Computed values

compound & symmetry & case & functional & lattice contribution to the c-axis thermal conductivity at room temperature from Boltzmann transport theory at the r2SCAN level [W/m-K] & experiment \\
\hline
AgAlGeSe$_{4}$ & I$\bar{4}$ & temperature: 300 & DFT-r2SCAN & 2.10 & - \\
HgIn$_{2}$Te$_{4}$ & P$\bar{4}$2c & temperature: 300 & r2SCAN+rVV10 & 1.31 & - \\
K$_{4}$GeTe$_{4}$ & P$\bar{4}$3n & temperature: 300 & r2SCAN+rVV10 & 0.53 & - \\
CuHg$_{2}$AlTe$_{4}$ & I$\bar{4}$ & temperature: 300 & DFT-r2SCAN & 1.17 & - \\
cubic lutetium pyrogermanate & - & temperature: 300 & DFT-r2SCAN & 4.02 & - \\
AlSb & Pbam & temperature: 300 & r2SCAN+rVV10 & 24.80 & AlSb (zincblende, F-43m): thermal conductivity = 0.56 W/(cm K) (polycrystal, 300 K, large grain) \\
AlSi3C3N & P3m1 & temperature: 300 & DFT-r2SCAN & 229.45 & - \\
Au$_{2}$SbAsTe$_{2}$ & P2$_{1}$/c & temperature: 300 & r2SCAN+rVV10 & 3.02 & - \\